Mo5Ti2 (Fmmm) by PBEsol → E_f -0.1 eV per atom
Nb2SrBaO6 (P4/mmm) by optB86b-vdW → density of states N(E) averaged over approximately E_F ± 0.4 eV 0.249 states/eV per atom
InGaPAs (P3m1), neutral In vacancy, 36-atom cell by PBEsol → average nearest-neighbor outward relaxation at the defect site -0.446 angstrom, maximum atomic displacement in the host lattice 0.550 angstrom
1T-HfS2 (P-3m1), sheet, 1 layer by LDA → hole eff. mass (directional harmonic avg.) 0.233 m0
alpha-Ti (P63/mmc), +1.6% biaxial strain in the (0001) plane by WC → density of states N(E) averaged over approximately E_F ± 0.4 eV 1.213 states/eV per atom
GaInSSe (P3m1), atomically thin sheet, 1-layer by PBE+D3 → electron affinity (EA) 4.5 eV
hexagonal CdTe, (10-10)-oriented surface, 8.1 Å thick by WC → E_vac − E_VBM 5.4 eV [expt.: CdTe (F-43m): ionisation energy 5.7 eV]
Ga4InAl3As8 (P3m1) by PBE → E_f -0.4 eV per atom
δ′-NbN, (10-10)-oriented surface, 10.2 Å thick by PBEsol → WF 3.8 eV [expt.: NbN (phase not stated): work function 3.92 eV]
beta-AgLi (Pm-3m), (110)-oriented surface, 11.2 Å thick by PBE → WF 3.5 eV
MgB2Si2 (P21/c), neutral vacancy on the Si sublattice, periodic cell with 30 atoms by r2SCAN → density of states N(E) averaged over approximately E_F ± 0.4 eV 0.279 states/eV per atom
Ga2SeS, atomically thin sheet by LDA → electron effective mass m* 0.18 m0
InAl2GaO6 (Cm) by MACE-MPA-0 (machine-learned potential) → mean atomic volume 11 Å³ per atom
TaScB4 (Pmmm) by PBEsol → K_0 263 GPa
SnS2, neutral vacancy on the Sn sublattice in a sheet, periodic cell with 36 atoms by r2SCAN → E_vac − E_VBM 6.4 eV
ilmenite NaSbO3 (R-3), (10-11) surface, 13.5 Å film by PBE0@PBE → E_vac − E_VBM 8.1 eV